crystal  symmetry  system  functional  surface energy [J/m²]
Ag5Au4Sn  P-1  (10-1) surface  r2SCAN meta-GGA  0.85
Nb3Au  Pm-3n  (211) surface  r2SCAN meta-GGA  2.25